Calculated properties

According to BLYP, TaHfN (P31m) has a density of electronic states g(E) within roughly 0.2 eV on either side of the Fermi level of 0.391 states/eV per atom.

According to r2SCAN meta-GGA, trigonal ZrCu2P2 (P-3m1) (under uniaxial strain of -1.2% in the [0001] direction) has a density of electronic states g(E) within roughly 0.2 eV on either side of the Fermi level of 0.112 states/eV per atom.